DFT results

hcp yttrium (space group P6₃/mmc) / DFT (PBEsol) / electronic density of states near the Fermi level (within about 0.4 eV): 1.641 states/eV per atom
Ag₆TaNbTe₈ (space group P4̄m2), nickel replacing silver (Ni_Ag) (site 1 of 3), 1/12 substitution / hybrid DFT (HSE06) / total spin magnetic moment of the cell: 1 μ_B / maximum local spin moment: 0.909 μ_B
RbMgRhCl₆ (space group P312), (112̄0) facet, slab thickness = 12.5 Å / DFT (LDA) / EA: 5.84 eV
Mg₂PdAl (space group P6₃/mmc), (112̄0) facet, slab thickness = 10.9 Å / DFT (r2SCAN) / work function φ: 4.24 eV